With DFT-PBE, we obtain for Ti2ZrNbSi4 [Pm] a DOS within ~0.2 eV of E_F of 0.468 states/eV per atom.
With PET-MAD-S 1.6+D3(BJ) (machine-learned potential), we obtain for trigonal S4Se2Sn2Ti [P-3m1] (+1.6% biaxial strain in the (0001) plane) a strain-induced change in total energy of 5.405 meV/atom and an avg. in-plane stress (+ = tension) of 2.318 GPa.